Calculated properties

bare Ru(0001) versus amorphous SiO2 with 4.1 F per nm², initial uptake of (1-ethyl-1,4-cyclohexadiene)(ethylbenzene)ruthenium with no inhibitor, precursor at 10 Pa by transition-state theory on r2SCAN+rVV10 (no better than guessing on published processes) (remark: this method missed its lab check on sticking probabilities; first steps on ideal surfaces, not a film's selectivity; one patch of a glass that a learned potential made; the slab has a lower form; this approach missed its lab check on selectivity; uptake on Ru(0001) may be too high; uptake on fluorinated SiO2 is rough) => uptake rate ratio, Ru(0001) versus fluorinated SiO₂ (log10), at 150 °C 33.1, uptake rate ratio, Ru(0001) versus fluorinated SiO₂ (log10), at 250 °C 26.5, uptake rate ratio, Ru(0001) versus fluorinated SiO₂ (log10), at 350 °C 22.0